Computed values

| Crystal | Symmetry | Theory | Crystal density [g/cc] | ΔE vs. competing phases [meV per atom] | Cohesive energy of the solid [eV per atom] | Electronic DOS g(E_F) [per eV per atom] |
|---|---|---|---|---|---|---|
| U2NiIr3 | P63/mmc | r2SCAN | 18.12 | 14 | 6.75 | 1.15 |